{"formula": "Ga2FeY8", "sg": "C2/m, no. 12", "xc": "MACE-MPA-0 (machine-learned potential)", "compression modulus [GPa]": 49}
{"formula": "SnInSr2", "sg": "P21/m, no. 11", "xc": "DFT-PBEsol", "compression modulus [GPa]": 33}
{"formula": "LiCdInTe3", "sg": "P1", "xc": "DFT-PBEsol", "compression modulus [GPa]": 29}
{"formula": "IrGa4Al", "sg": "I4/mcm", "xc": "PET-OMat-S (machine-learned potential)", "compression modulus [GPa]": 100}
{"formula": "Cd3Hg2S4Te", "sg": "Imm2", "xc": "PET-OMat-S (machine-learned potential)", "compression modulus [GPa]": 47}
{"formula": "Ni6HfSi6", "sg": "P6/mmm, no. 191", "xc": "SevenNet-0 (machine-learned potential)", "compression modulus [GPa]": 180}
{"formula": "In2SrI4", "sg": "C2/m, no. 12", "xc": "SevenNet-0 (machine-learned potential)", "compression modulus [GPa]": 7}
{"formula": "Ni3Mg", "sg": "P-4m2, no. 115", "xc": "EAM (force field)", "compression modulus [GPa]": 132}
{"formula": "AuHfN", "sg": "R-3m, no. 166", "xc": "DFT-PBEsol", "compression modulus [GPa]": 151}
{"formula": "Zr3Mg", "sg": "Pmmn, no. 59", "xc": "EAM (force field)", "compression modulus [GPa]": 110}
{"formula": "AgCu2Ti3S8", "sg": "R-3m, no. 166", "xc": "DFT-PBEsol", "compression modulus [GPa]": 96}
{"formula": "Cu2PtCo", "sg": "P4mm, no. 99", "xc": "MACE-MPA-0 (machine-learned potential)", "compression modulus [GPa]": 164}